Computed values

We ran HLE17 on a (100)-oriented Ag$_{3}$Sn surface [#44] (9.4 Å film) and found that its work function is 4.8 eV.
When Cs2IrCl4I2 [I4/mmm] is calculated with r²SCAN, the volume is 33 Å³ per atom.
We ran r²SCAN on a neutral N-site vacancy (site 1 of 2) in Al$_{4}$N$_{3}$P [#36] (48-atom cell) and found that its net spin moment of the cell is 1 μB and its largest spin moment on one atom is 0.058 μB.
When a neutral Fe-on-Pt antisite (next to 5 Ni and 8 Pt) in FePtNi [P4mm] (24-atom cell) is calculated with optB86b-vdW, the density of states within about 0.4 eV of the Fermi level is 1.139 states/eV per atom, the spin polarisation near the Fermi level is -45.86 %, the net spin moment of the cell is 32.58 μB and the largest spin moment on one atom is 3.092 μB.
We ran GGA-PBEsol on Li$_{14}$Mn$_{2}$O$_{9}$ [#147] and found that its net magnetic moment is 0.4 μB per atom.
When Mo$_{2}$SSe$_{2}$Te [#8] is calculated with HSE06+D3, the lattice constant a is 13.62 Å, the lattice constant b is 3.288 Å, the lattice constant c is 5.666 Å, the density is 6.720 g/cm³, the mean distance to the nearest neighbour is 2.472 Å and the β of the conventional cell is 97.04 °.
We ran SG4 on a neutral Ti-on-Ir antisite in TiIr4Zn2Ga [P4/mmm] (32-atom cell, from the pure elements) (remark: doubtful: it includes the strain energy of another functional's geometry) and found that its formation energy is 0.6 eV.
We ran GGA-PBEsol on a (11$\bar{2}$0)-oriented HgP$_{2}$ surface [#194] (4.9 Å film) and found that its mean distance to the nearest neighbour is 2.493 Å, its distance between the film's outermost nuclei is 3.194 Å and its shortest distance between two atoms is 2.177 Å.
When a (001)-oriented FeSeS surface [#198] (11.0 Å film) is calculated with HSE, the ionization potential is 5.9 eV.
When Na2AgAsS4 [I-4] is calculated with HSE, the computed band gap is 2.4 eV.
When Sr$_{3}$ScRhO$_{6}$ [#167] is calculated with r²SCAN, the lattice constant a is 9.681 Å and the lattice constant c is 11.04 Å.
When the (100) surface of Mg2Cd3STe4 [Imm2] (9.0 Å film) is calculated with SevenNet-0 (machine-learned potential), the surface energy is 0.2 J/m².
When the (110) surface of Ba4Mg5La [P4/mmm] (11.8 Å film) is calculated with r²SCAN, the mean distance to the nearest neighbour is 3.523 Å, the distance between the film's outermost nuclei is 9.641 Å and the shortest distance between two atoms is 3.259 Å.
When In$_{2}$PbF$_{4}$ [#139] is calculated with HISS+SOC, the computed smallest direct gap is 2.739 eV.
When an O dopant on a F site in PdPbF$_{6}$ [#148] (1 in 24) is calculated with RS-DDH (remark: doubtful), the computed widest gap near the Fermi level is 3.093 eV.
When a neutral F-site vacancy in lithium fluoride (LiF) [#139] (under -1.6% of biaxial strain in the (001) plane, 32-atom cell, F-rich) is calculated with r²SCAN+D4 (remark: doubtful: it includes the strain energy of another functional's geometry), the formation energy is 7.7 eV.
When a neutral As-on-Sn antisite in SnSi2As4 [P-42m] (28-atom cell) is calculated with HSE, the computed gap between filled and empty levels is 0.000 eV.
When a neutral O-site vacancy (next to 3 Pt) in a sheet of MnPt$_{3}$O$_{8}$ (36-atom cell) is calculated with r²SCAN+rVV10 (remark: not the ground state), the ionization potential is 7.5 eV.
When a neutral Pd-site vacancy (10-fold site) in ScPd$_{7}$As$_{2}$ [#139] (30-atom cell, from the pure elements) is calculated with GGA-PBEsol, the formation energy is 0.8 eV.
We ran HSE on a neutral H interstitial in HfTiGe2O8 [Imm2] (24-atom cell, from the pure elements) (remark: doubtful: it includes the strain energy of another functional's geometry) and found that its formation energy is 0.5 eV.
We ran HSE12s on Ti$_{2}$Cr$_{2}$C$_{3}$ [#12] and found that its density of states within about 0.2 eV of the Fermi level is 0.482 states/eV per atom.
We ran r²SCAN on the neutral Cu interstitial in AgTlS [#62] (24-atom cell) and found that its largest shift of a host atom is 0.435 Å.
When an As dopant on a Si site in CeMo$_{2}$CSi$_{2}$ [#123] (1 in 8) is calculated with r²SCAN, the substitution energy is 0.0 eV.
When the (010) surface of Rb2NiS2 [Immm] (10.7 Å film) is calculated with HSE, the computed band gap is 1.4 eV.
When Fe3Ni [P2/m] is calculated with GGA-PBEsol, the net spin moment of the cell is 32.54 μB and the largest spin moment on one atom is 2.497 μB.
When a neutral Pt-on-Al antisite in PtAlO$_{4}$ [#109] (24-atom cell) is calculated with r²SCAN+SOC (remark: doubtful: the average over energy may be far from the value at the Fermi level itself, and can even change the other way), the density of states within about 0.4 eV of the Fermi level is 0.380 states/eV per atom.
We ran HISS on a (101)-oriented Sc$_{5}$PtNi$_{4}$ surface [#123] (9.3 Å film) (remark: doubtful: it includes the strain energy of another functional's geometry) and found that its surface energy is 1.9 J/m².
We ran r²SCAN on a neutral Fe-site vacancy in C15 YbFe$_{2}$ (24-atom cell) (remark: 4f moments left out) and found that its density of states within about 0.4 eV of the Fermi level is 0.928 states/eV per atom, its spin polarisation near the Fermi level is -58.42 %, its net spin moment of the cell is 33.26 μB and its largest spin moment on one atom is 2.447 μB.
We ran HSE on a Pt dopant on a Cu site (next to 5 In and 9 Ni) in Ni$_{5}$Cu$_{3}$In$_{4}$ [#156] (1 in 9) and found that its density of states within about 0.4 eV of the Fermi level is 0.372 states/eV per atom.
We ran mBEEF on a (11$\bar{2}$0)-oriented CaCuAs surface [#187] (4.1 Å film) and found that its ionization potential is 3.6 eV.
We ran HISS on MnRuNiGa [#216] and found that its computed band gap is 0.0 eV.
When a (100) film of BaMgAu$_{2}$Zn (about 9 Å thick, with Cd for the outermost Au) is calculated with HISS, the density of states within about 0.2 eV of the Fermi level is 0.552 states/eV per atom.